Computed values

* Ga2Al2N3Sb (space group Pm): MACE-MPA-0 (machine-learned potential) V/N 14.9 A^3/atom
* GeMoNiSi (space group P2_1/m): PBE avg. NN distance at the Mo site (6 neighbors) 2.558 Å
* KNaNbO6Ta (space group Pmmm): vdW-DF electron effective mass m* 0.41 m₀
* CoFe (space group Cmmm): LAK mean density of states in a window of roughly ±0.2 eV centred on EF 0.436 states/eV per atom, avg. Fermi velocity vF 6.040 10⁵ m/s, spin polarization ratio near the Fermi energy -49.54 %, largest local spin magnetic moment μ_spin 2.857 μB [lab value: CoFe (Pm-3m): ordered moment = 2.9 μB (for Fe, ordered alloy, neutron diffraction and magnetometer)]
* CdMgTe4Zn2 (space group Cm): PBEsol min. optical phonon freq. at Γ (imag. as negative) 30.74 cm-1
* GeO8Si3 (space group Cmmm): rigid-ion Morse (force field) bulk elastic modulus 296 GPa
* O9Sr3Ti2Zr (space group P4/mmm): r2SCAN a 4.011 Å, lattice constant c 11.94 Å, calculated density 5.133 g/cm³, mean NN distance 2.130 Å
* Pb3Zr2TiO9 (space group Amm2), -1.5% biaxial strain in the (100) plane: PBE V/N 14.0 A^3/atom
* MgTe (space group Fm-3m): LDA Hill-averaged shear modulus GH 34.31 GPa, modulus of elasticity (Hill average) 83.91 GPa, Hill-averaged Poisson ratio 0.223, polycrystalline longitudinal elastic wave velocity vl 4.404 km/s, polycrystalline shear wave velocity 2.631 km/s, Debye temperature from elastic constants 294.7 K
* AlAs3In2 (space group P3m1): vdW-DF2 Hill-averaged shear modulus GH 24.70 GPa, modulus of elasticity (Hill average) 62.03 GPa, elastic stiffness c11 78.87 GPa, elastic stiffness c12 26.15 GPa, elastic stiffness c13 20.70 GPa, elastic stiffness c33 87.72 GPa
* PtSSe, isolated sheet, +2.4% biaxial strain in its plane: GFN1-xTB (tight binding) computed E_gap 1.14 eV
* Nb3Ru4Ti (space group P4/mmm): PBEsol (remark: doubtful: it includes the strain energy of another functional's geometry) formation enthalpy -0.32 eV atom⁻¹
* ZrMoN2 (space group P-3m1): PBE min. optical phonon freq. at Γ (imag. as negative) 169.7 cm-1
* InMnNi2 (space group P4_2/mmc): SevenNet-0 (machine-learned potential) bulk elastic modulus 130 GPa
* O4TaW (space group Cmmm): PBE computed E_gap 0.00 eV
* HfNbO4 (space group Pc): PBE mean density of states in a window of roughly ±0.4 eV centred on EF 0.419 states/eV per atom